Formula	Space group	Method	Energy barrier for interlayer sliding [meV Å⁻²]	Barrier height for layer gliding (at the higher-barrier gap where there are two) [meV Å⁻²]
germanium disulfide	Pmc21	r2SCAN+rVV10	0.61	0.61
SiTe2	R-3m	r2SCAN+D4	1.72	1.72
Y3C12As2	P-3m1	rev-vdW-DF2	2.22	2.22
AlWSiON3	P3m1	DFT (r2SCAN)	4.78	4.78
strontium subnitride	R-3m	optB86b-vdW	0.71	0.71